{"compound": "AgZnF₃", "space_group": "No. 167", "method": "HSE", "computed band gap Eg [eV]": 3.74}
{"compound": "dipotassium disilicate", "space_group": "No. 9", "method": "r²SCAN", "magnetic moment per atom [μ_B/atom]": 0.00}
{"compound": "Pt2TeCl2", "space_group": "Ibam", "method": "r2SCAN+rVV10", "min ω_opt(Γ) [1/cm]": 32, "highest zone-centre phonon wavenumber with the longitudinal-optical (LO) correction [1/cm]": 325}
{"compound": "SrMgGe", "space_group": "Pnma", "method": "r²SCAN", "remark": "without LO-TO splitting", "ω_max(Γ) [1/cm]": 252}
{"compound": "Pd₉Al₁₆", "space_group": "No. 225", "method": "r²SCAN", "lowest plasma energy ħω_p over all polarisations [eV]": 5.89, "flat-surface absorptance averaged over the solar spectrum [%]": 22, "localised surface plasmon Q factor (−ε1/ε2) for 633 nm light": 2.73, "reflectance at 633 nm [%]": 85, "daylight transmittance at a film thickness of 10 nm [%]": 54, "reflectance difference between polarizations at 633 nm [points]": 0}
{"compound": "3R-copper aluminum dioxide", "system": "temperature: 300", "method": "r²SCAN", "κL along the highest-κ direction at room temperature (r2SCAN, BTE) [W/(m K)]": 69.71, "lattice contribution to the thermal conductivity along the least conducting axis at room temperature, calculated by solving the BTE with the r²SCAN functional [W/(m K)]": 57.09, "highest-to-lowest directional ratio of lattice thermal conductivity κl at room temperature obtained by solving the BTE with r2SCAN force constants": 1.22, "κL (avg., isotopically pure, 300 K, r2SCAN-BTE) [W/(m K)]": 62.17, "average phonon linewidth-to-frequency ratio at room temperature from the Boltzmann transport equation with r2SCAN [%]": 2.0, "off-diagonal fraction κOD/κL at room temperature (BTE, r2SCAN) [%]": 0.0}
{"compound": "BaPbHf₂O₆", "space_group": "No. 44", "method": "HSE", "computed minimum direct band gap [eV]": 5.12, "theoretical density [g/cc]": 9.15, "ΔE vs. competing phases [meV per atom]": 21}
{"compound": "Cs₂BH₄", "space_group": "No. 156", "method": "r2SCAN+rVV10", "enthalpy of formation [eV/atom]": -0.38}
{"compound": "Y₂Mo₁₀Rh₃", "space_group": "No. 139", "method": "GGA-PBEsol", "enthalpy of formation [eV/atom]": -0.14}
{"compound": "TeSe", "space_group": "No. 1", "method": "r2SCAN with independent particles and G0W0's gap, where absorption reaches 1 per μm", "remark": "by direct transitions alone, 0.09 eV above the indirect gap", "E(α = 1 μm⁻¹) [eV]": 1.12}
{"compound": "Cu3Au-type TiIr₃", "method": "r²SCAN", "ħω_p (r²SCAN) [eV]": 6.00, "r2SCAN resistivity of a square wire of width 8 nm at room temperature [μΩ-cm]": 24.9, "phonon contribution to the resistivity at 77 K (Ziman formula, r2SCAN meta-GGA) [μΩ-cm]": 1.93, "r2SCAN relative temperature coefficient of the electron-phonon resistivity, d(ln ρ)/dT, at room temperature [% per K]": 0.36, "electron transport lifetime τtr at room temperature (Drude model, r2SCAN) [fs]": 10.3, "resistivity anisotropy ρ_max/ρ_min (r2SCAN)": 1}
{"compound": "CsGeBr₂Cl", "space_group": "No. 63", "method": "r2SCAN+rVV10 with independent particles and HSE06's gap, at long wavelengths", "long-wavelength birefringence in the independent-particle approximation": 0.076, "zero-frequency IPA refractive index n(0)": 2.11}
{"compound": "ZrSb", "space_group": "No. 198", "method": "r2SCAN+rVV10", "volume [A^3/atom]": 22.6}
{"compound": "PbCdI4", "space_group": "P2/m", "method": "vdW-DF-cx", "theoretical density [g/cc]": 5.95, "ΔE vs. competing phases [meV per atom]": 13}
{"compound": "ZnGa₂TiN₄", "space_group": "No. 156", "method": "r²SCAN", "magnetic moment per atom [μ_B/atom]": 0.00}
{"compound": "yttrium oxide bromide", "space_group": "No. 129", "method": "HSE", "computed band gap Eg [eV]": 5.61}
{"compound": "Na2MgF4", "space_group": "Cmmm", "method": "r²SCAN", "theoretical density [g/cc]": 2.59, "ΔE vs. competing phases [meV per atom]": 42, "crystal binding energy relative to isolated atoms [eV/atom]": 4.37}
{"compound": "HgUO3", "space_group": "Pm-3m", "method": "r2SCAN+D4", "volume [A^3/atom]": 15.4}
{"compound": "cadmium zirconate", "space_group": "No. 62", "method": "r2SCAN+rVV10", "volume [A^3/atom]": 12.5}
{"compound": "Tl₂HgSnSe₄", "space_group": "No. 121", "method": "r²SCAN", "magnetic moment per atom [μ_B/atom]": 0.00}
{"compound": "CaCrO4", "space_group": "I41/amd", "method": "G0W0 with spin-orbit coupling", "computed band gap Eg [eV]": 4.67}
{"compound": "HfTaB4", "space_group": "Immm", "system": "wavelength: 633, thickness: 10", "method": "GGA-PBEsol", "b*": 11, "CIELAB chroma": 11, "flat-surface absorptance averaged over the solar spectrum [%]": 34, "daylight transmittance at a film thickness of 10 nm [%]": 31, "width of the photon-energy range with indefinite permittivity [eV]": 0.00, "reflectance difference between polarizations at 633 nm [points]": 4}
{"compound": "TlSbF6", "space_group": "R-3m", "method": "HSE", "computed minimum direct band gap [eV]": 5.66}
{"compound": "TbNi2Sn2", "space_group": "P4/nmm", "method": "r²SCAN", "theoretical density [g/cc]": 8.93, "DOS(EF) [per eV per atom]": 0.54}
{"compound": "CaTaN2", "space_group": "R-3m", "method": "r2SCAN, from the Fermi surface", "average plasma frequency [eV]": 5.40}
{"compound": "Ba₂H₃I", "space_group": "No. 164", "method": "HSE", "computed band gap Eg [eV]": 3.13}
{"compound": "Mg₃Al₆Pb₂C₅", "space_group": "No. 164", "system": "spin polarisation off", "method": "r2SCAN+rVV10", "enthalpy of formation [eV/atom]": -0.16}
{"compound": "ordered Mg₀.₇₅Zn₀.₂₅O", "space_group": "No. 65", "method": "a calculation of effective masses (r2SCAN on HSE06's structure, without spin-orbit coupling)", "average effective mass of holes [m0]": 3.40, "electron DOS mass [m0]": 0.33, "minimum directional electron effective mass [m0]": 0.33, "electron effective mass in the heaviest direction [m0]": 0.34, "splitting between the lowest and next conduction bands at the conduction band minimum [eV]": 3.68, "m*_DOS,h [m0]": 18.24}
{"compound": "SmTaC₂", "space_group": "No. 166", "method": "r²SCAN", "volume [A^3/atom]": 13.8}
{"compound": "GeSbTe2I", "space_group": "P-3m1", "system": "start: r²SCAN", "method": "G0W0@r2SCAN", "smallest direct quasiparticle gap from G0W0 on top of r2SCAN [eV]": 1.15, "lowest direct bandgap relative to the fundamental bandgap (one-shot GW from r2SCAN) [eV]": 0.04}
{"compound": "NaVO₂(OH)₂", "space_group": "No. 7", "method": "G0W0@r2SCAN", "computed lowest direct energy gap at the G0W0 level including spin–orbit interaction [eV]": 5.76, "computed energy difference between the lowest direct and fundamental quasiparticle gaps (G₀W₀ including spin–orbit coupling) [eV]": 0.06}
{"compound": "BaIn₄I₆", "space_group": "No. 12", "method": "r2SCAN+rVV10", "magnetic moment per atom [μ_B/atom]": 0.00}